rev-vdW-DF2 predicts that a Fe_W center in WMoSe3Te (space group #156) (1 of 4 replaced) has a net spin magnetisation per cell of 2.001 μB and a max. atomic spin moment ms of 1.859 μB.
PBEsol gives an Ag_Si center (site 1 of 3) in SnSi3O8 (space group #47) (1 of 9 replaced) a net spin magnetisation per cell of 1 μB and a max. atomic spin moment ms of 0.344 μB.
PBE+U predicts that a V_Al (q = 0) center in MnAlO3 (space group #2) (periodic cell with 30 atoms) has a net spin magnetisation per cell of 1 μB and a max. atomic spin moment ms of 3.725 μB.
PBE predicts that a V_O (q = 0) center (site 2 of 2) in glaserite-type K3NaCr2O8 (periodic cell with 28 atoms) has a net spin magnetisation per cell of 2 μB.
PBEsol0 predicts that a Cl_S center (site 6 of 6) in WMo3S8 (space group #8) (with 4.17% chlorine) (remark: doubtful) has a net spin magnetisation per cell of 0.000 μB and a max. atomic spin moment ms of 0.003 μB.
PBE predicts that a neutral P vacancy (next to 3 Ga and 1 P) in GaAlP2 (space group R3m) (28-atom cell) (remark: doubtful) has a net spin magnetisation per cell of 0.479 μB and a max. atomic spin moment ms of 0.022 μB.
PBE gives an I_i (q = 0) center in LiPbOI (space group #12) (periodic cell with 24 atoms) a net spin magnetisation per cell of 1 μB and a max. atomic spin moment ms of 0.236 μB.
PBEsol predicts that a S_Cl center in cesium hexachlororhenate (space group #225) (1 of 24 replaced) has a net spin magnetisation per cell of 11 μB and a max. atomic spin moment ms of 2.284 μB.